First-principles data

1. Zn2MgAsClI2 (Pm): r²SCAN+D3(BJ) (remark: doubtful: it includes the strain energy of another functional's geometry) formation enthalpy -0.95 eV/atom